Ti2Y2LiO5S2 in Immm, no. 71 by r2SCAN => relative volume expansion due to spin polarization 0.20 %, Σ_M 0.06 %
half-Heusler FeTiSb by r2SCAN+rVV10 => relative volume expansion due to spin polarization 5.12 %, Σ_M 0.98 %